With HSE06, we obtain for Ga3AlP4 (I-42m) a lattice thermal conductivity in its best direction at 300 K by the Boltzmann equation in HSE06 of 58.79 W/(m K).
Calculations on GaZn2AgSe4 (I-42m, No. 121) with HSE06 yield a lattice thermal conductivity in its best direction at 300 K by the Boltzmann equation in HSE06 of 3.66 W/(m K).
With HSE06, we obtain for Hf2MgO5 (Cmcm, No. 63) a lattice thermal conductivity in its best direction at 300 K by the Boltzmann equation in HSE06 of 12.18 W/(m K).
With HSE06, we obtain for ZnBaAsF (P4/nmm, No. 129) a lattice thermal conductivity in its best direction at 300 K by the Boltzmann equation in HSE06 of 4.19 W/(m K).
With HSE06, we obtain for LiMgPdSn-type AlCoFeTi (temperature: 300) a lattice thermal conductivity in its best direction at 300 K by the Boltzmann equation in HSE06 of 91.32 W/(m K), a mean lattice thermal conductivity with one isotope of each element at 300 K by the Boltzmann equation in HSE06 of 109.30 W/(m K), a share of the heat-carrying phonons' scattering that is by four-phonon collisions at 300 K by the Boltzmann equation in HSE06 of 7.0 %, a free path beyond which half of the heat is carried at 300 K by the Boltzmann equation in HSE06 of 77.9 nm, a lattice thermal conductivity along a at 300 K by the Boltzmann equation in HSE06 of 91.32 W/(m K) and a lattice thermal conductivity along b at 300 K by the Boltzmann equation in HSE06 of 91.32 W/(m K).
Calculations on Sn3Sr2O8 (P63mc, No. 186) with HSE06 yield a lattice thermal conductivity in its best direction at 300 K by the Boltzmann equation in HSE06 of 5.95 W/(m K).
With HSE06, we obtain for Zn2CuSr2P3 (P63/mmc, No. 194) a lattice thermal conductivity in its best direction at 300 K by the Boltzmann equation in HSE06 of 6.51 W/(m K).
With HSE06, we obtain for chalcopyrite copper gallium telluride a lattice thermal conductivity in its best direction at 300 K by the Boltzmann equation in HSE06 of 10.24 W/(m K) and a rise in the lattice thermal conductivity in HSE06 at 300 K with one isotope of each element of 1.79 %.